Computed values

formula	symmetry	functional	energy separation between the two highest valence bands [eV]
MgCaK2F6	P4/mmm	r2SCAN	0.00
HgI2Cl	P1	r²SCAN+rVV10	0.10
PbTl6Br8	R-3	r²SCAN+rVV10	0.10
As2Se3	R-3m	r²SCAN+rVV10	0.30
GaAuS2	I-42d	r2SCAN	0.23
MgCaSrSbAs	Cmc21	r²SCAN+rVV10	0.13
SrSeO4	I41/a	r2SCAN	0.00
Al2Tl2Sb2O7	P-3m1	r2SCAN	0.00